| Formula | Case | Functional | Remark | Result |
|---|---|---|---|---|
| the gas-phase abstraction Ga(C2H5)3 + Cl → Ga(CH3CH)(C2H5)2 + HCl | - | transition-state theory with Eckart tunneling on ωB97M-V//ωB97X-D3(BJ) | in ωB97M-V at 300 °C it's limited by collisions, so only an upper bound; overstated, as the saddle lies below the reactants; the pair may be trapped as a complex | log10 of the rate constant in cm³ molecule⁻¹ s⁻¹ (100 °C, high-pressure limit) -9.4; log10 of the rate constant in cm³ molecule⁻¹ s⁻¹ (200 °C, high-pressure limit) -9.3; log10 of the rate constant in cm³ molecule⁻¹ s⁻¹ (300 °C, high-pressure limit) -9.3; log10 of the rate constant in cm³ molecule⁻¹ s⁻¹ (400 °C, high-pressure limit) -9.3 |
| monoclinic zirconium oxide | (Y_Zr + Nb_Zr) complex, charge +1, spin 1/2, about C1 symmetry, nucleus: Y with 7 O at 2.18 to 2.36 Å, part of the defect, 2.36 Å from the atom with the most spin | HSE06 hybrid DFT | the isotropic part lacks core polarization | isotropic ⁸⁹Y hyperfine coupling a 3.33 MHz; axial ⁸⁹Y hyperfine coupling b (A∥ = a + 2b) 0.13 MHz |